First-principles data

At the OFR2 level, VWFe6 (space group Amm2) shows a largest site-resolved magnetic moment of 1.40 μB, a saturation magnetic polarisation J_s of 0.44 T and a magnitude of the spin polarisation P at the Fermi energy of 39 %.
According to HSE06, Ni3MoO6 (space group R3) has a computed band-gap energy of 2.62 eV.
According to r2SCAN+rVV10, CuBi3 (space group P-1) has a magnetization M of 0.00 Bohr magnetons per atom.
At the r²SCAN level, Li2MnSiO4(O2) (space group P21/m) shows a ρ of 3.44 g/cm3, an energy above the lowest-energy combination of other phases of 100 meV atom⁻¹ and a cohesive energy of 4.97 eV/atom.
According to r²SCAN, CuSiO (space group C222) has a volume of 13.7 Å³/atom.
According to r²SCAN, InGa3O6 (space group C2/c) has a ΔH_f of -2.00 eV/atom.
At the r²SCAN level, AlTiN (space group P3m1) shows a ΔH_f of -1.25 eV/atom.
At the r²SCAN level, Cu3Si (space group I4/mmm) (no spin) shows a volume of 11.6 Å³/atom.
In experiments on Bi (native bismuth, R-3m), the density is 9.8 g/cm³. In experiments on Bi (rhombohedral, R-3m), the cohesive energy is 2.18 eV per atom. According to r2SCAN+rVV10, Bi (space group R-3m) has a ρ of 9.51 g/cm3, an energy above the lowest-energy combination of other phases of 24 meV atom⁻¹, a cohesive energy of 2.52 eV/atom and a density of states at the Fermi energy of 0.13 per eV per atom.
At the r2SCAN+rVV10 level, CuInO(AsO4) (space group P-1) shows a ΔH_f of -1.41 eV/atom.
According to HSE06, SiB2O5 (space group C2221) has a computed direct band gap of 7.91 eV.
At the r²SCAN level, MgTi3O6 (space group R-3) shows a shear modulus of 92 GPa and a Young's modulus E of 238 GPa.
Experiment gives PtP2 (Pa-3) a density of 9.01 g/cm³ (298 K). At the r2SCAN+rVV10 level, PtP2 (space group R-3m) shows a ρ of 8.26 g/cm3, a cohesive energy of 4.92 eV/atom and a density of states at the Fermi energy of 0.102 per eV per atom.
According to r2SCAN+rVV10, Ba4Sb2Te (space group I-42d) has a computed band-gap energy of 1.30 eV.
According to r2SCAN+rVV10, GeNb2O7 (space group P21/c) has a ρ of 5.58 g/cm3, an energy above the lowest-energy combination of other phases of 32 meV atom⁻¹ and a cohesive energy of 6.35 eV/atom.
According to r²SCAN, Mn4Al3Si5 (space group P4mm) has a magnetization M of 0.74 Bohr magnetons per atom.